formula & system & method & remark & result \\
\hline
β-Si3N4(0001) with 6.0 NH2 and 6.0 NH per nm², after replacing 6.0 NH2 per nm² by Br & 1.50 nm² cell & r²SCAN+rVV10 & from a provisional projection & mean ICOHP of the intact back bonds to N before the modification (surface Si bonded to 1 Br of the added atoms) -8.21 eV; mean ICOHP of the intact back bonds to N after the modification (surface Si bonded to 1 Br of the added atoms) -8.15 eV \\
AlN(10-10), with one F on each top Al and one H on each top N, after replacing 4.3 N per nm² by 3 F each & 0.93 nm² cell & r²SCAN+rVV10 & a rebuilt layer, which a real surface needn't reach; from a provisional projection & mean ICOHP of the intact back bonds to N before the modification (surface Al bonded to 1 F of the added atoms) -5.56 eV; mean ICOHP of the intact back bonds to N after the modification (surface Al bonded to 1 F of the added atoms) -5.78 eV \\